First-principles data

Formula & Space group & Case & Theory & Remark & Surface formation energy [J/m²] \\
\hline
NaBiF4 & R-3m, rhombohedral & (11-20) surface, 6.2 Å thick & PBEsol+D3(BJ) & - & 0.65 \\
Cd5S3Se2 & I-4m2 & (100) surface, 8.4 Å film & PET-OMAD-S (machine-learned potential) & - & 0.37 \\
YRh$_2$Si$_2$ & I4/mmm, #139 & (100) slab, 6.0 Å film & PBEsol & - & 2.17 \\
TiTa & Cmmm, #65 & (010) slab, 18.6 Å film & PBEsol & doubtful: it includes the strain energy of another functional's geometry & 2.24 \\
Ni$_3$Al$_4$ & C2/m, #12 & (001) slab, 13.6 Å film & EAM (force field) & - & 1.64 \\
CoNiAl$_2$ & P4/mmm, #123 & (110) slab, 4.0 Å film & SevenNet-l3i5 (machine-learned potential) & - & 1.62 \\
ε-HfH2 & I4/mmm & (100) surface, 8.7 Å film & r²SCAN & doubtful: it includes the strain energy of another functional's geometry & 2.08 \\
C11b Cr2Al & I4/mmm & (100) surface, 7.3 Å film & PBEsol & doubtful & 3.16 \\
Al$_2$MnCu & P4/mmm, #123 & (110) slab, 4.0 Å film & PBEsol & - & 1.69 \\
PdCoO$_2$ delafossite & - & (11-20) slab, 7.0 Å film & PBEsol & - & 1.71 \\
WRuO4 & Cmmm & (010) surface, 13.7 Å film & vdW-DF-C09 & doubtful: it includes the strain energy of another functional's geometry & 1.48 \\
PdNiGe$_2$ & Pmn2$_1$, #31 & (100) slab, 5.3 Å film & PBEsol & doubtful: it includes the strain energy of another functional's geometry & 1.34 \\